amorphous SiO2 with 4.1 OH per 100 Å² of surface, reaction O-H* + Hf(NMe2)4 → O-Hf(NMe2)3* + HNMe2 (Hf(NMe2)4 = tetrakis(dimethylamido)hafnium) at a full inhibitor layer of 1,3-dimethylimidazol-2-ylidene (bound by IMe + H* → C5H9N2*; 0.7 per nm²), 1.45 nm² slab cell, gas phase at 10 Pa; transition-state theory on r2SCAN+rVV10 (remark: not checked against measurements; from a constrained structure, not a true saddle; one patch of a glass that a learned potential made; the slab has a lower form; with estimated vibrations); log10 of the net rate per site in s⁻¹, ignoring competing reactions (150 °C): 3.7; log10 of the net rate per site in s⁻¹, ignoring competing reactions (250 °C): 2.2; log10 of the net rate per site in s⁻¹, ignoring competing reactions (350 °C): 1.0
amorphous Si3N4 with 4.3 NH2 and 4.3 NH per nm², reaction N-[C4H8O]* + HfCp2Me2 → N-Hf(C5H5)2Me* + [C4H8O]Me* (HfCp2Me2 = bis(cyclopentadienyl)dimethylhafnium) at a full inhibitor layer of butanal (bound by butanal → C4H8O*; 0.9 per nm²), 1.16 nm² cell, gas at 10 Pa; transition-state theory on ωB97M-V//r2SCAN+rVV10 (remark: not checked against measurements; a structure isn't fully relaxed; from a constrained structure, not a true saddle; its edge-sharing tetrahedra may be unusually reactive; one patch of a glass that a learned potential made; the final products' energy is unknown; the slab has a lower form; with estimated vibrations); log10 of the net rate per site in s⁻¹, ignoring competing reactions (150 °C): -49.0; log10 of the net rate per site in s⁻¹, ignoring competing reactions (250 °C): -40.2; log10 of the net rate per site in s⁻¹, ignoring competing reactions (350 °C): -34.3